Computed values

| Formula | Space group | System | Functional | Remark | Result |
|---|---|---|---|---|---|
| Ba2SbI | P3m1, #156 | neutral antisite antimony on the iodine sublattice, supercell of 36 atoms | GGA-PBEsol | doubtful | maximum site-projected spin moment 0.383 Bohr magnetons |
| Hf2SSe3 | Pm | sheet, 3 layers | r2SCAN+rVV10 | doubtful | conduction band minimum below the vacuum level 5.17 eV |
| In5AsSb4 | I-4m2, #119 | (100)-oriented surface, d_slab = 9.3 Å | GGA-PBE | - | mean nearest-neighbour distance 2.805 Å; vertical distance between the film's topmost and bottommost nuclei 7.766 Å; minimum distance between any two atoms 2.654 Å |
| TiHf2CN2 | P3m1, #156 | substitutional boron impurity at the carbon site, 1/4 substitution | r²SCAN | - | lattice parameter a 3.186 Å; unit-cell edge length c 7.718 Å; average distance from the impurity site to the 6 nearest atoms 2.232 Å; relative variation of the volume per atom 0.985 % |